First-principles data

[AMSET without the carriers' screening of phonons (r2SCAN's bands fitted to HSE06's, with spin-orbit coupling)] YTa3S6 (space group P6_322), temperature: 900, bands: hse06, carriers: holes, doping: 19: Seebeck coefficient calculated with AMSET at 900 K and a hole concentration of 10¹⁹ cm⁻³ = 384 uV/K, AMSET power factor S²σ at optimal hole doping at 900 K = 23.1 μW/(cm K²), maximum p-type power factor along the best axis at 900 K from AMSET = 31.5 μW/(cm K²), ratio of the maximum p-type power factor along the best axis to the worst-axis power factor at the same carrier concentration (AMSET, 900 K) = 5.8, maximum p-type thermoelectric figure of merit at 900 K (assumed κL) = 1.17
[AMSET without the carriers' screening of phonons (r2SCAN's bands fitted to HSE06's, with spin-orbit coupling)] ThIrSb (space group F-43m), temperature: 900, bands: hse06, carriers: holes, doping: 19: Seebeck coefficient calculated with AMSET at 900 K and a hole concentration of 10¹⁹ cm⁻³ = 539 uV/K, AMSET power factor S²σ at optimal hole doping at 900 K = 95.9 μW/(cm K²), maximum p-type power factor along the best axis at 900 K from AMSET = 95.9 μW/(cm K²), ratio of the maximum p-type power factor along the best axis to the worst-axis power factor at the same carrier concentration (AMSET, 900 K) = 1.0, maximum p-type thermoelectric figure of merit at 900 K (assumed κL) = 2.50
[AMSET without the carriers' screening of phonons (r2SCAN's bands fitted to HSE06's, with spin-orbit coupling)] Ca7Ge2Bi2 (space group R-3m), temperature: 900, bands: hse06, carriers: holes, doping: 19: Seebeck coefficient calculated with AMSET at 900 K and a hole concentration of 10¹⁹ cm⁻³ = 282 uV/K, AMSET power factor S²σ at optimal hole doping at 900 K = 4.0 μW/(cm K²), maximum p-type power factor along the best axis at 900 K from AMSET = 5.2 μW/(cm K²), ratio of the maximum p-type power factor along the best axis to the worst-axis power factor at the same carrier concentration (AMSET, 900 K) = 3.5, maximum p-type thermoelectric figure of merit at 900 K (assumed κL) = 0.33
[AMSET without the carriers' screening of phonons (r2SCAN's bands fitted to HSE06's, with spin-orbit coupling)] Sr7Sn2Bi2 (space group R-3m), temperature: 900, bands: hse06, carriers: holes, doping: 19: Seebeck coefficient calculated with AMSET at 900 K and a hole concentration of 10¹⁹ cm⁻³ = 451 uV/K, AMSET power factor S²σ at optimal hole doping at 900 K = 1.7 μW/(cm K²), maximum p-type power factor along the best axis at 900 K from AMSET = 2.1 μW/(cm K²), ratio of the maximum p-type power factor along the best axis to the worst-axis power factor at the same carrier concentration (AMSET, 900 K) = 2.3, maximum p-type thermoelectric figure of merit at 900 K (assumed κL) = 0.15